Q: What does SevenNet-0 (machine-learned potential) give for SrMg₂CO (space group P3m1, trigonal) (-2.4% (101̄0) biaxial strain) (remark: without LO-TO splitting)?
A: The top zone-centre optical mode is 556 cm^-1.

Q: What does PBE+D3 give for PbZnTe₂ (space group P3m1, trigonal) (remark: without LO-TO splitting)?
A: The top zone-centre optical mode is 167 cm^-1.

Task: estimate the GFN1-xTB (tight binding) result for ordered W₀.₂₅Mo₀.₇₅S₂ (space group Imm2, orthorhombic) (remark: doubtful: it relaxed to a cell whose proportions differ from the given one's by over 8%; without LO-TO splitting).
Answer: top zone-centre optical mode 429 cm^-1

Task: estimate the PET-MAD-S 1.6 (machine-learned potential) result for SnGe₁₁ (space group P3m1, trigonal) (remark: without LO-TO splitting).
Answer: top zone-centre optical mode 284 cm^-1